At the HSE level, HgP₂ (Pna2₁) shows a cell parameter a of 9.861 Å, a unit cell dimension b of 5.432 Å, a lattice parameter c of 5.161 Å, a density of 6.308 g/cm³, an avg. NN distance r_NN of 2.287 Å and a closest atom–atom distance of 2.174 Å.
According to r2SCAN-L, Pd₃PtIn₄ (Im3̄m) has a mean density of states in a window of roughly ±0.4 eV centred on E_F of 0.348 states/eV per atom and an energy relative to the composition-weighted average of PdIn and PtIn in their Pm3̄m forms of -4.409 meV per atom.